At the GGA-PBEsol level, CoZnZr (P-62m) shows a D(E) averaged from about 0.4 eV below to about 0.4 eV above EF of 0.852 states/eV per atom, a Hill-averaged shear modulus GH of 39.90 GPa, a VRH-averaged elastic modulus E of 110.1 GPa, an elastic stiffness constant C11 of 195.0 GPa, an elastic stiffness constant C12 of 131.2 GPa and an elastic stiffness constant C13 of 140.0 GPa.
According to GGA-PBEsol, the (100) facet of Si2TiW (Pmn2_1) (6.0 Å film) has an electron work function of 4.54 eV.
According to HSE06 hybrid DFT, a neutral Ge vacancy in Ti6PtGe2 (P-62m) (27-atom cell, from the pure elements) (remark: doubtful: it includes the strain energy of another functional's geometry) has an E_f of 4.23 eV.
At the HSE06 hybrid DFT level, AlAu8 (I4/mmm) (remark: doubtful: it includes the strain energy of another functional's geometry) shows a ΔEf of -0.10 eV/atom.
According to r2SCAN meta-GGA, Na substituting for K (Na_K) (site 3 of 3) in K3Nb2O9Ta (Pm) (1 in 6) has a lattice parameter a of 4.027 Å, a lattice parameter b of 3.967 Å, a cell parameter along the c axis of 12.03 Å, a mean dopant-site bond length (CN = 12) of 2.825 Å and a ΔV/V (per-atom volumes) of -0.671 %.
According to HSE12, the (11-20) facet of C2CsPtRb (P3m1) (8.2 Å film) has a conduction band minimum below the vacuum level of 1.43 eV.
At the r2SCAN meta-GGA level, the (11-20) facet of GaLaNi (P6_3/mmc) (6.4 Å film) shows a D(E) averaged from about 0.2 eV below to about 0.2 eV above EF of 0.976 states/eV per atom.
At the BEEF-vdW level, Bi substituting for Se (Bi_Se) (site 3 of 4) in Cd5HgSe6 (R3) (1 in 12) (remark: doubtful: the moment doesn't fit the electron count, so bands are partly filled on this k-mesh) shows a net spin magnetization integrated over the cell of 0.751 Bohr magnetons and a maximum atom-resolved spin moment of 0.203 Bohr magnetons.
According to r2SCAN+D3(BJ), the (100) facet of CdMgO4Zn2 (I-4m2) (8.8 Å film) has a calculated minimum direct energy gap of 1.604 eV.
According to GGA-PBEsol, the (010) facet of Ni3O6Tl (C2/m) (8.4 Å film) has a surface energy σ of 1.08 J/m2.
At the r2SCAN meta-GGA level, a (101) film of LaRu2Sb2 (about 8 Å thick (on the ordered crystal's own axes), with Bi for the outermost Sb) shows a D(E) averaged from about 0.2 eV below to about 0.2 eV above EF of 0.668 states/eV per atom.
At the r2SCAN meta-GGA level, the (010) facet of Fe3NiPt2 (C2/m) (7.9 Å film) shows a D(E) averaged from about 0.2 eV below to about 0.2 eV above EF of 0.601 states/eV per atom, a degree of spin polarisation around EF of -48.71 % and a maximum atom-resolved spin moment of 3.264 Bohr magnetons.
At the r2SCAN meta-GGA level, PdGaAl (I4mm) shows a lattice parameter a of 3.344 Å and a cell parameter along the c axis of 8.036 Å.
At the HISS level, the (101) facet of AuIrSn4 (P4/mmm) (11.3 Å film) shows a calculated bandgap energy of 0.00 eV.
At the r2SCAN meta-GGA level, Sn substituting for Bi (Sn_Bi) (site 2 of 2) in barium bismuth oxide (R3) (1 in 8) shows a substitution energy of -2.06 eV.
At the HSE06 hybrid DFT level, Ge6HfNi6 (P6/mmm) shows a D(E) averaged from about 0.4 eV below to about 0.4 eV above EF of 0.394 states/eV per atom.
At the r2SCAN meta-GGA level, a neutral P vacancy in LiBaP (P-6m2) (54-atom cell, from the pure elements) shows an E_f of 4.04 eV.
At the GGA-PBEsol level, Ge3O8Zn2 (C2/m) (remark: without LO-TO splitting) shows a highest Γ-point phonon frequency of 741 1/cm.
According to mBEEF, CoSi (R-3m) has a cell volume per atom of 10.4 Å³/atom.
At the HSE06 hybrid DFT level, a neutral Na vacancy (V_Na) in NaPSe3 (P-1) (30-atom cell) shows a calculated largest spacing between adjacent energy levels near the Fermi level of 1.742 eV and a calculated HOMO-LUMO energy gap ΔEHL of 0.000 eV.
At the r2SCAN+D3(BJ) level, a sheet of diindium pentatelluride(II) (C2/c) (1 layer) (remark: doubtful: the cells may differ in a second way, such as a distortion that only some of them made, so their differences needn't come from the stated change) shows a harmonic mean of the directional hole effective masses of 0.835 m_e.
At the mBEEF level, CaMo2O6 (C2/m) (remark: doubtful) shows an electron band mass of 1.29 m_e.
At the HSE06 hybrid DFT level, Al substituting for Hg (Al_Hg) (next to 4 Te) in Hg2Se2Te5Zn5 (P1) (1 in 4) (remark: doubtful: it includes the strain energy of another functional's geometry) shows a substitution energy of 0.41 eV.
According to r2SCAN+SOC, a neutral Zr vacancy in Y5Zr3N8 (R-3m) (32-atom cell, from the pure elements) (remark: doubtful: it includes the strain energy of another functional's geometry) has an E_f of 5.26 eV.